With HSE06@PBE, we obtain for ordered Cd0.5Zn0.5S (space group No. 156) a theoretical band gap of 2.33 eV. Calculations on InAlSeTe2 (space group R3m) (on the lattice of InSbSeTe2) with rVV10 yield a theoretical band gap of 0.00 eV. Calculations on NiPd (space group No. 221) with DFT (LDA) yield a theoretical band gap of 0.00 eV. With DFT-PBEsol, we obtain for SnGe2Te3 (space group No. 71) (remark: doubtful: the gap is so narrow that the bands may be crossed or inverted) a theoretical band gap of 0.10 eV. With revPBE, we obtain for Mn4ZnO8 (space group C2/m) a theoretical band gap of 0.00 eV. Calculations on ZrCl4 (space group P2/c) with DFT (LDA) yield a theoretical band gap of 3.20 eV. With DFT-PBE, we obtain for TaMo3As4 (space group No. 187) (ε = +2% along [0001], all other strain components zero) a theoretical band gap of 0.00 eV. With DFT-PBEsol, we obtain for marcasite-type RuP2 (+1% [100] uniaxial strain) a theoretical band gap of 0.37 eV. As measured, unstrained RuP2 (Pnnm) has an optical gap of 0.8 eV (single crystal, 298 K, contains 0.85 wt% Sn from flux, optical absorption edge). With WC, we obtain for NbMn2Al (space group No. 225) (magnetic moments reversed on every other (110) plane) a theoretical band gap of 0.00 eV. With WC, we obtain for a sheet of W3MoS8 a theoretical band gap of 1.85 eV. With DFT-PBE, we obtain for YAlO3 (space group No. 194) (in the unit cell of InAlO3) a theoretical band gap of 4.18 eV. With r2SCAN0, we obtain for SrTi2B2O7 (space group R32) a theoretical band gap of 1.70 eV.